- hydroxylated m-HfO$_{2}$($\bar{1}$11) with terminal and bridging OH coverages of 2.3 and 2.3 nm⁻², surface O atom (bonded to 2 Hf, and to Al of the adsorbate; 0.7 Å below the adsorbate-free surface's top heavy atom) beside the adsorbed product of the step O-AlMeCl* + H2O → O-AlCl(OH)* + CH4 (earlier: AlMe2Cl monomer binds at O-H and loses Me as CH4), coverage 0.76 per nm²: PBEsol ΔSCF on r2SCAN+rVV10 geometries (remark: its lab check passed, but had no case like this; the product may have lower forms) core-level O 1s binding energy (from the vacuum level of the adsorbate-free surface, calibrated to one measured line) 535.42 eV, core-level O 1s binding-energy shift (relative to the substrate's own line) 0.07 eV
- ($\bar{1}$11)-oriented monoclinic ZrO$_{2}$ after surface hydroxylation (4.5 × 10¹⁴ OH/cm² in bridging sites), surface O atom (bonded to Zr, and to Zr of the adsorbate; accepting an H bond from O; 0.3 Å above the adsorbate-free surface's top heavy atom) beside the adsorbed product of the step O-Zr(C5H5)(NMe2)2* → O-Zr(C5H5)(NMeCH2)* + HNMe2 (earlier: ZrCp(NMe2)3 binds at O-H and loses NMe2 as HNMe2), coverage 0.75 per nm²: r2SCAN ΔSCF on r2SCAN+rVV10 geometries (remark: its lab check passed, but had no case like this; the product may have lower forms) core-level O 1s binding energy (from the vacuum level of the adsorbate-free surface, calibrated to one measured line) 533.97 eV, core-level O 1s binding-energy shift (relative to the substrate's own line) -0.69 eV, initial-state part of the O 1s shift (relative to the substrate's own line) -0.62 eV, final-state (screening) part of the O 1s shift (relative to the substrate's own line) -0.07 eV
- α-quartz SiO$_{2}$(0001) with a geminal silanol surface concentration of 9.7 × 10¹⁴ cm⁻², surface O atom (bonded to Si; accepting 2 H bonds from O; 0.2 Å below the adsorbate-free surface's top heavy atom) beside reacted Al(NMe2)3 (turned into C6H20AlN3 (with H2 from the slab, on O)), coverage 0.70 per nm²: HSE06 ΔSCF on r2SCAN+rVV10 geometries (remark: its lab check passed, but had no case like this; other products may be lower) core-level O 1s binding energy (from the vacuum level of the adsorbate-free surface, calibrated to one measured line) 535.91 eV, core-level O 1s binding-energy shift (relative to the substrate's own line) -2.07 eV
- bare (101) surface of anatase TiO$_{2}$, surface O atom (bonded to 3 Ti, and to Zr of the adsorbate; 0.8 Å below the adsorbate-free surface's top heavy atom) beside intact adsorbed ZrCl4, coverage 0.86 per nm²: HSE06 ΔSCF on r2SCAN+rVV10 geometries (remark: its lab check passed, but had no case like this) core-level O 1s binding energy (from the vacuum level of the adsorbate-free surface, calibrated to one measured line) 535.78 eV, core-level O 1s binding-energy shift (relative to the substrate's own line) 0.14 eV
- hydroxylated (1$\bar{1}$02)-oriented α-Al$_{2}$O$_{3}$ slab with 4.1 singly coordinated and 4.1 bridging OH groups per nm², surface O atom (bonded to H and Al, and to Hf of the adsorbate; accepting an H bond from O; level with the adsorbate-free surface's top heavy atom) beside intact adsorbed HfCl4, coverage 0.82 per nm²: HSE06 ΔSCF on r2SCAN+rVV10 geometries (remark: its lab check passed, but had no case like this; a bond of the surface opens) core-level O 1s binding energy (from the vacuum level of the adsorbate-free surface, calibrated to one measured line) 536.84 eV, core-level O 1s binding-energy shift (relative to the substrate's own line) 1.08 eV